a-Al2O3 with OH coverage of 7.2 nm⁻², C atom (bonded to 2 H and 2 C; one of 2 alike) of intact adsorbed BuOH, coverage 0.90 × 10¹⁴ cm⁻² | r2SCAN ΔSCF on r2SCAN+rVV10 geometries (remark: one small patch, and a learned potential made the glass; the surface is metastable, as it has a lower form) | C 1s binding energy (referenced to the vacuum level of the adsorbate-free surface, calibrated to one measured line): 290.37 eV
In-Ga-Zn oxide (amorphous, 2:1:1 metal atomic ratio), O atom (bonded to 2 In and 1 Ga; 3.15 Å from the defect) at interstitial H (charge +1; as a hydroxyl; nearest metals Zn at 2.5 Å, In at 2.6 Å, In at 2.7 Å, In at 2.9 Å and In at 3.2 Å) | DFT (r2SCAN) (remark: not checked against measurements; a learned potential made the glass; without the cell's charged background, about 0.2 eV higher per unit of positive charge; with the core hole its sign may differ) | initial-state ΔBE(O 1s) vs. the O mean in the defect-free film: 0.00 eV | initial-state O 1s core-level binding energy shift relative to the same atom in the defect-free structure: 0.05 eV
isolated Mg⁰–K⁰ atom pair, lowest-lying state found, measured from the free-atom dissociation limit | scalar-relativistic r2SCAN (remark: not checked against measurements) | E_int at R = 0.4 Å: 1094.6 eV | E_int at R = 0.45 Å: 801.2 eV | E_int at R = 0.5 Å: 590.4 eV | E_int at R = 0.6 Å: 340.7 eV | E_int at R = 0.7 Å: 213.0 eV | E_int at R = 0.8 Å: 143.0 eV
a free-standing (101) film of 8 cation layers cut from polar orthorhombic (Pca21) Hf0.5Zr0.5O2, polar axis c, Hf and Zr in alternate planes, at +3% biaxial strain, with 1 × (OH⁻ added on the positive face and H⁺ added on the negative face) per 39 Å² cell | r2SCAN+rVV10 (remark: not checked against measurements; sensitive to the arrangement of H) | E_vac(P+ face) − E_vac(P− face): 1.65 eV | change in ionization potential relative to the bare film (from the bulk VBM, averaged over both surfaces): 0.24 eV
bare W(110), reaction Hf(MeCp)2Me(OMe) → Hf(MeCp)2(OMe)* + Me* (Hf(MeCp)2Me(OMe) = methoxo(methyl)bis(methylcyclopentadienyl)hafnium) at a full inhibitor layer of 3-hexyne (bound by hexyne → C6H9* + ½ H2; 3.4 per nm²), 1.48 nm² cell | rev-vdW-DF2//r2SCAN+rVV10 (remark: not checked against measurements; a product has no bond to the surface, and might desorb) | ΔE_rxn (separated reactants → adsorbed products): 0.71 eV
gas-phase ion-pair formation e⁻ + AlMe2(OAc) → AlMe2⁺ + OAc⁻ + e⁻ | B2GP-PLYP-D3(BJ)//ωB97X-D3(BJ) (remark: not checked against measurements) | thermodynamic threshold (T = 0 K): 8.91 eV
Ni2Si (Pnma), antisite disorder, long-range order parameter 0.91, where 1 is ordered and 0 random | r2SCAN on PBEsol geometries | g(EF), electronic density of states per atom at the Fermi level: 0.45 states/(eV atom) | per-atom energy increase over the pristine crystal: 0.066 eV/atom
Ge–O bond cleavage in GeCl(OH)2-OGeH3 (a cluster model of GeO2) by F⁻ in aqueous solution, with 3 extra explicit water molecules and 1 M etchant, via an associative route | ωB97M-V/SMD//B3LYP-D4 (remark: this method missed its lab check) | G_rel of the reactant complex (RC) at 25 °C, with the infinitely separated reactants set to zero: 17.3 kJ/mol | Gibbs energy of activation Δ‡G for TS1 measured from the isolated reactants (formation of the Ge-F bond, 25 °C): 23.0 kJ/mol | Gibbs free energy of the first intermediate (adduct) relative to the separated reactants at 25 °C: -10.3 kJ/mol | Gibbs free energy of TS2 (Ge–O bond formation) relative to the separated reactants at 25 °C: 27.0 kJ/mol | Gibbs free energy of the second intermediate (adduct) relative to the separated reactants at 25 °C: 16.9 kJ/mol | ΔG‡ of TS3 (step with 2 H transfers) with respect to the separated reactants at 25 °C: 52.3 kJ/mol
single Co adatom on freestanding graphene with one C vacancy, lattice expanded 2% in both in-plane directions | rev-vdW-DF2 on r2SCAN+rVV10 geometries (remark: the same calculation in r2SCAN+rVV10 missed its lab check) | E_bind at the most favourable binding site, free-atom reference, positive when bound: 8.14 eV | transition-state energy relative to the isolated atom, for passage through the sheet: -6.21 eV | relative energy of the deepest site (zero: adatom on pristine sheet): -7.02 eV | energy of the penetration transition state referenced to the adatom on the pristine sheet: -5.09 eV
gas-phase reaction AlH3(C2H4) → AlH3 + C2H4 | PBE0-D3(BJ) | r(Al-C), leaving ligand, reactant geometry: 2.501 Å | summed Wiberg-Mayer bond order to the departing ligand: 0.36 | net Bader charge on the leaving group in the reactant: -0.01 e | electronic dissociation energy with fragments kept at their geometries in the reactant: 68 kJ/mol
near-interface Si vacancy in SiO2/Si(110), Δz = 4.7 Å into Si from interface 1, site with coordination 4 (all Si) | hybrid DFT (HSE06) (remark: one site in one model) | total spin moment in charge state 0: 0.00 μB | minimum Si–Si distance across the vacancy (q = 0): 2.81 Å
SiH2(NEt2)2 adsorbed on Si(111), with one CH3 on each top Si atom, undissociated, 0.65 molecules/nm² | r2SCAN+rVV10 | Bader charge on the adsorbate (net, positive for electron loss): -0.01 e | vacuum level shift ΔE_vac due to adsorption: 0.23 eV
reaction AlH(OH)(g) + e⁻ → Al(OH)⁺(g) + H⁻(g) + e⁻ | CCSD(T)//ωB97X-D3(BJ) (remark: not checked against measurements) | thermodynamic threshold (T = 0 K): 9.70 eV
OH adsorbed on Si0.5Ge0.5(100)-(2×1), with one Cl on each dimer atom, coverage 0.82 per nm², intact | rev-vdW-DF2//r2SCAN+rVV10 (remark: not checked against measurements; one random arrangement of the alloy; a bond of the surface opens) | ΔE_ads (negative means binding): -3.17 eV
ordered GeSe0.75S0.25 (P-1, no. 2), B interstitial (B_i), atomically ordered alloy | r2SCAN+rVV10 (remark: the spin is unsure; a lower state may be missing) | N_unpaired (q = +3): 0.0 | N_unpaired (q = +1): 0.0 | N_unpaired (q = -1): 0.0 | N_unpaired (q = -2): 1 | N_unpaired (q = -3): 0.0 | local magnetic moment on the B atom in charge state -2, within its PAW sphere: 0.09 μB
gas-phase reaction Ti(NEt2)4 → TiH(NEt2)3 + EtN=CHMe | ωB97M-V//PBE0-D3(BJ) (remark: not checked against measurements) | one-step activation enthalpy at 298 K: 178.3 kJ/mol | one-step activation free energy at 298 K and 1 bar: 187 kJ/mol | one-step activation free energy at 500 K and 1 bar: 190 kJ/mol | one-step activation free energy at 700 K and 1 bar: 193 kJ/mol
scission of surface-bound Ru(OH)F4 into surface-bound RuF4 and OH on Ru(0001) | rev-vdW-DF2 | breaking Ru-O bond distance at the TS: 2.58 Å | modulus of the imaginary harmonic frequency of the transition structure on a rigid slab: 97 cm⁻¹ | q_Bader(ads) at the TS: -1.55 e | ΔZPE‡ (forward): -0.06 eV
gas-phase dissociative electron attachment e⁻ + InMe(OiPr) → In(OiPr)⁻ + CH3 | r2SCAN-D4//ωB97X-D3(BJ) (remark: not checked against measurements) | thermodynamic threshold (T = 0 K): 0.30 eV
interstitial H defect in the near-interface region of an Al2O3/4H-SiC(0001) stack, 4.9 Å into the amorphous Al2O3 from interface 1, the Si face, (0001), of 4H-SiC against Al2O3, bonded to 1 O at charge +1, bonded to 2 Al at charge -1 | hybrid DFT (HSE06) (remark: one site in one model; its depth differs with its charge; this method missed its lab check; includes rebonding) | mass-weighted distortion ΔQ (+1/-1): 10.2 amu^½ Å
Ge(111), with one H on each top Ge atom, etch step (*Ge)SiHF2 + HCl(g) → *GeH + SiHClF2(g) (HCl breaking the last Si-Ge back bond), 1.25 nm² cell | r2SCAN+rVV10 (remark: its k-points omit Γ, so the gap may be too wide) | calculated Eg of the thin slab before reaction, surface states included: 1.48 eV | calculated gap between the highest occupied and lowest unoccupied levels of the thin slab at the TS, including surface states: 1.49 eV | calculated electronic band gap of the thin slab model at the end of the step, including surface states, with any evolved gas removed: 1.49 eV
gas-phase dissociative electron attachment e⁻ + HNEtMe → CH3NHCHCH3⁻ + H, parent molecule: ethylmethylamine | B2GP-PLYP-D3(BJ)//ωB97X-D3(BJ) (remark: not checked against measurements) | thermodynamic threshold (T = 0 K): 4.25 eV
dicobalt hexacarbonyl tert-butylacetylene adsorbed on hydroxylated monoclinic ZrO2(-111), with 4.5 bridging OH per nm², undissociated, 0.75 molecules/nm² | HSE06-D3//r2SCAN+rVV10 (remark: not checked against measurements; at best metastable, as a reacted form is lower in r2SCAN+rVV10) | ΔE_ads (negative means binding): -1.38 eV
[WO3F(OH)]²⁻(aq), trigonal bipyramidal, S = 0 | B3LYP-D4/C-PCM with 12 explicit outer waters | average W–F bond length: 2.200 Å | mean bond length ⟨W–O_oxo⟩: 1.774 Å | ⟨r(W–OOH)⟩: 1.983 Å | number of H-bonds donated to outer-shell waters: 1 | count of accepted hydrogen bonds from outer-sphere water: 9
bimolecular gas-phase addition [Ta((CH3)3CN)(N(CH3)2)3] + N2H4 → [Ta((CH3)3CNH)(N(CH3)2)3(NH2NH)] | ωB97M-V//ωB97X-D3(BJ) (remark: not checked against measurements) | activation enthalpy at 298 K relative to the separated reactants on the singlet surface: 49.3 kJ/mol